formula; symmetry; system; functional; calculated bandgap [eV]
monoclinic magnesium zinc telluride (MgZn2Te3); No. 9; (010) slab, 13.2 Å thin film; HSE12s; 2.83
Ti2Ru3Ni2Al3; P4mm; (110) surface, 6.4 Å film; GGA-PBEsol; 0.00